Simulation summary

When MnBi2Se4 (space group C2/m) is calculated with r2SCAN+rVV10, the valence-band separation E_v1 − E_v2 within the VBM spin channel is 0.01 eV.
We ran DFT-r2SCAN on Nb3Cr3C (space group Fd-3m) and found that its principal EFG component V_zz at the Nb site is -7.15 ×10²¹ V/m², its quadrupole asymmetry parameter for niobium is 0.48, its magnitude of the Nb quadrupole coupling constant is 55.4 MHz, its highest Nb NQR frequency is 9.05 MHz and its principal EFG component V_zz at the C site is -0.01 ×10²¹ V/m².
When 1T-Sc2CCl2 (space group P-3m1) is calculated with r2SCAN+rVV10 shifted to the HSE06 gap, the refractive index perpendicular to the c axis at 589 nm is 3.97 and the index of refraction along c at a wavelength of 589 nm is 2.64.
When W2ZnCuSr4O12 (space group P4/m) is calculated with r2SCAN+U, the 2p-projected electron count per O site in the occupied bands is 5.1 and the VBM-referenced center of mass of the occupied O 2p partial DOS is -2.69 eV.
When HfCrCo (space group Imma) is calculated with DFT-r2SCAN, the bulk resistivity times mean free path along the axis where the product is largest is 14.8 ×10⁻¹⁶ Ω m².
When VO5I (space group Cc) is calculated with r2SCAN+rVV10, the n-type DOS effective mass is 6.4 mₑ, the effective conduction band density of states (300 K) is 4e+20 cm⁻³, the ΔE to next CB is 0.86 eV, the hole effective mass m_h* is 3.5 mₑ, the valence-band density-of-states effective mass is 8.8 mₑ and the effective density of states at the valence band edge at 300 K is 6.5e+20 cm⁻³.
We ran DFT-r2SCAN on Nb4LaO6 (space group P4/mmm) and found that its average interband dielectric loss factor ε″ over the 800–2500 nm band is 17.
When Y2CeRb2S6 (space group C2/m) is calculated with r2SCAN+rVV10 shifted to the HSE06 gap, the computed excess of the optical onset over the energy gap is 0.17 eV, the direct absorption onset at α = 10 μm⁻¹ is 2.89 eV, the absorption coefficient at 589 nm from direct transitions is 0.00 per μm and the ideal solar cell efficiency η (thickness L = 0.5 μm, direct absorption) is 8.1 %.
When Fe2Y5Te2 (space group Cmcm) is calculated with r2SCAN+rVV10, the Y-4d N(E_F) per eV per Y atom is 0.49, the Fe-3d N(E_F) per eV per Fe atom is 0.27, the Te-5s N(E_F) per eV per Te atom is 0.005 and the Te-5p N(E_F) per eV per Te atom is 0.048.
We ran DFT-r2SCAN on In2Pt9Pd (space group P4/mmm) and found that its 4d-projected electron count per Pd site in the occupied bands is 9.2, its E_F-referenced center of mass of the occupied Pd 4d partial DOS is -2.76 eV, its 5d-projected electron count per Pt site in the occupied bands is 9.0, its E_F-referenced center of mass of the occupied Pt 5d partial DOS is -3.23 eV, its 5s-projected electron count per In site in the occupied bands is 1.1 and its E_F-referenced center of mass of the occupied In 5s partial DOS is -6.93 eV.
We ran DFT-r2SCAN on SrZnIn6 (space group P4/mmm) and found that its volume-normalised absorption cross-section of a small spherical particle in water over 400–700 nm is 11 μm²/μm³ and its volume-normalised absorption cross-section of a small spherical particle in water over 700–1350 nm is 3.6 μm²/μm³.
We ran DFT-r2SCAN on Ag2ZrMg (space group P4/mmm) and found that its unscreened intraband plasma energy is 6.01 eV, its minimum Drude plasma frequency over polarization directions is 5.21 eV, its lowest-energy plasmon is 11.35 eV, its plasmonic quality factor −ε_1/ε_2 at 633 nm is 0.50, its solar-weighted absorptance of an optically thick sample is 35 % and its daylight transmittance of a 10 nm film is 44 %.
We ran DFT-r2SCAN on Cd3Ce (space group Fm-3m) and found that its CIELAB lightness L* is 78, its a* is 1, its CIELAB b* (+ yellow, − blue) is 6 and its chroma C* is 6.
When CaCd3C4O12 (space group R32) is calculated with DFT-r2SCAN, the n-type DOS effective mass is 0.75 mₑ, the effective conduction band density of states (300 K) is 1.6e+19 cm⁻³, the ΔE to next CB is 1.88 eV, the hole effective mass m_h* is 2.9 mₑ, the valence-band density-of-states effective mass is 2.9 mₑ and the effective density of states at the valence band edge at 300 K is 1.2e+20 cm⁻³.
When Zn4Te3Se (space group P-43m) is calculated with r2SCAN+rVV10, the average electron effective mass is 0.15 mₑ.
We ran DFT-r2SCAN on GaTlK2O4 (space group I-4) and found that its 3p-projected electron count per K site in the occupied bands is 5.9, its VBM-referenced center of mass of the occupied K 3p partial DOS is -11.91 eV, its 6s-projected electron count per Tl site in the occupied bands is 0.8, its VBM-referenced center of mass of the occupied Tl 6s partial DOS is -5.03 eV, its 6p-projected electron count per Tl site in the occupied bands is 0.8 and its VBM-referenced center of mass of the occupied Tl 6p partial DOS is -2.12 eV.